C12H36Cl2P4W (I-42m, #121) | r2SCAN+rVV10 | size of the Cl NMR quadrupolar coupling C_Q 21.6 MHz | highest nuclear quadrupole resonance frequency of chlorine 10.8 MHz
C4H14Cl2N2Pd (P21/c, #14) | r2SCAN+rVV10 | size of the Cl NMR quadrupolar coupling C_Q 32.0 MHz | highest nuclear quadrupole resonance frequency of chlorine 16.1 MHz
Ca2RuAgN (P4/mmm) | DFT (r2SCAN) | size of the N NMR quadrupolar coupling C_Q 2.67 MHz | highest nuclear quadrupole resonance frequency of nitrogen 2.00 MHz
NiMgYbH4 (P213, #198) | DFT (r2SCAN) | size of the Ni NMR quadrupolar coupling C_Q 8.10 MHz | highest nuclear quadrupole resonance frequency of nickel 4.05 MHz
GaInZnS4 (I-4, #82) | DFT (r2SCAN) | size of the In NMR quadrupolar coupling C_Q 29.5 MHz | highest nuclear quadrupole resonance frequency of indium 4.91 MHz | gallium electric field gradient (V_zz) 0.38 ×10²¹ V/m² | asymmetry parameter η of the Ga EFG tensor 0.00 | size of the Ga NMR quadrupolar coupling C_Q 1.56 MHz | highest nuclear quadrupole resonance frequency of gallium 0.782 MHz
GaPt4La2Si3 (P-4m2, #115) | DFT (r2SCAN) | size of the Ga NMR quadrupolar coupling C_Q 19.3 MHz | highest nuclear quadrupole resonance frequency of gallium 9.66 MHz
Ba5Ga2Al3Sn (P-6m2) | DFT (r2SCAN) | size of the Al NMR quadrupolar coupling C_Q 3.91 MHz | highest nuclear quadrupole resonance frequency of aluminum 1.11 MHz | tin electric field gradient (V_zz) 1.72 ×10²¹ V/m² | asymmetry parameter η of the Sn EFG tensor 0.00
InHfRu2 (P4/mmm, #123) | DFT (r2SCAN) | size of the Hf NMR quadrupolar coupling C_Q 297 MHz | highest nuclear quadrupole resonance frequency of hafnium 63.7 MHz | indium electric field gradient (V_zz) 4.94 ×10²¹ V/m² | asymmetry parameter η of the In EFG tensor 0.00 | size of the In NMR quadrupolar coupling C_Q 92.3 MHz | highest nuclear quadrupole resonance frequency of indium 15.4 MHz
MnMgCl6 (C2, #5) | r2SCAN+U+rVV10 | size of the Mn NMR quadrupolar coupling C_Q 3.77 MHz | highest nuclear quadrupole resonance frequency of manganese 1.12 MHz
Cu2Sr5O8 (I4/mmm, #139) | DFT (r2SCAN) | size of the O NMR quadrupolar coupling C_Q 7.87 MHz | highest nuclear quadrupole resonance frequency of oxygen 2.33 MHz
AlMo2B2 (P4/mbm, #127) | DFT (r2SCAN) | size of the Al NMR quadrupolar coupling C_Q 3.26 MHz | highest nuclear quadrupole resonance frequency of aluminum 0.979 MHz | boron electric field gradient (V_zz) -0.51 ×10²¹ V/m² | asymmetry parameter η of the B EFG tensor 0.55 | size of the B NMR quadrupolar coupling C_Q 0.498 MHz | highest nuclear quadrupole resonance frequency of boron 0.261 MHz
SnMgCu2Se4 (P-42m, #111) | DFT (r2SCAN) | size of the Mg NMR quadrupolar coupling C_Q 0.335 MHz | highest nuclear quadrupole resonance frequency of magnesium 0.101 MHz | tin electric field gradient (V_zz) 0.26 ×10²¹ V/m² | asymmetry parameter η of the Sn EFG tensor 0.00 | selenium electric field gradient (V_zz) 28.4 ×10²¹ V/m² | asymmetry parameter η of the Se EFG tensor 0.17
Zn2Pt9Mo (P4/mmm, #123) | DFT (r2SCAN) | size of the Zn NMR quadrupolar coupling C_Q 1.30 MHz | highest nuclear quadrupole resonance frequency of zinc 0.390 MHz
Ga2CoTa (P4/mmm, #123) | DFT (r2SCAN) | size of the Co NMR quadrupolar coupling C_Q 13.2 MHz | highest nuclear quadrupole resonance frequency of cobalt 2.83 MHz | gallium electric field gradient (V_zz) -3.40 ×10²¹ V/m² | asymmetry parameter η of the Ga EFG tensor 0.00 | size of the Ga NMR quadrupolar coupling C_Q 14.1 MHz | highest nuclear quadrupole resonance frequency of gallium 7.03 MHz
V2BaP2 (I4/mmm, #139) | DFT (r2SCAN) | size of the V NMR quadrupolar coupling C_Q 2.37 MHz | highest nuclear quadrupole resonance frequency of vanadium 0.487 MHz | phosphorus electric field gradient (V_zz) -0.36 ×10²¹ V/m² | asymmetry parameter η of the P EFG tensor 0.98
MnZnRbCl5 (C2/c, #15) | r2SCAN+U+rVV10 | size of the Zn NMR quadrupolar coupling C_Q 3.65 MHz | highest nuclear quadrupole resonance frequency of zinc 1.02 MHz | manganese electric field gradient (V_zz) -4.75 ×10²¹ V/m² | asymmetry parameter η of the Mn EFG tensor 0.54 | size of the Mn NMR quadrupolar coupling C_Q 37.9 MHz | highest nuclear quadrupole resonance frequency of manganese 10.8 MHz